Computed values

TaHf₃S₆Se₂ (C2/m)
functional: HSE06+D3(BJ)
calculated band-gap energy: 0.00 eV

AlNiTa (Imma), in the TaAgAl lattice
functional: HSEsol
calculated band-gap energy: 0.00 eV

Cd₂SiO₄ (P3̄m1), in the Zn₂SiO₄ lattice
functional: DD-r²SCANH
calculated band-gap energy: 5.48 eV

Au₄BC (P4/mmm)
functional: OFR2
calculated band-gap energy: 0.00 eV

K₂PoI₆ (I4/m)
functional: PBEsol
calculated band-gap energy: 1.78 eV

CaLiSb (P4/nmm)
functional: LDA
calculated band-gap energy: 0.77 eV

SnCaTe₂ (P4/mmm)
functional: OFR2
calculated band-gap energy: 0.31 eV

K₃Cs₃BrCl₂I₃ (Cm)
functional: HSE06
calculated band-gap energy: 4.82 eV

Pb₃Mg₂S₅ (R3̄m), +1% [11̄00] uniaxial strain
functional: rev-vdW-DF2
calculated band-gap energy: 0.34 eV

In5Ga2Sb3As4 (R3m)
functional: r²SCAN+rVV10
calculated band-gap energy: 0.00 eV

NiCoAs (P4/nmm)
functional: PBEsol
calculated band-gap energy: 0.00 eV

Pb2SnI6 (R-3m)
functional: rVV10
calculated band-gap energy: 1.79 eV